First-principles data

[detailed balance with unit sticking on RPBE//rev-vdW-DF2] Mo(110) with adsorbed SiBr2 (remark: the same calculation in rev-vdW-DF2 missed its lab check on binding energies; some starts fell apart, so it may be short-lived): lg(k_des/s⁻¹) at T = 200 °C = -7.9, lg(k_des/s⁻¹) at T = 300 °C = -3.7, lg(k_des/s⁻¹) at T = 400 °C = -0.7
[detailed balance with unit sticking on optB88-vdW//rev-vdW-DF2] MoI3 adsorbate on the Si termination of hexagonal MoSi2(10-11) (remark: the same calculation in rev-vdW-DF2 missed its lab check on binding energies; the surface itself rearranges; some starts fell apart, so it may be short-lived): lg(k_des/s⁻¹) at T = 200 °C = -26.4, lg(k_des/s⁻¹) at T = 300 °C = -18.6, lg(k_des/s⁻¹) at T = 400 °C = -13.1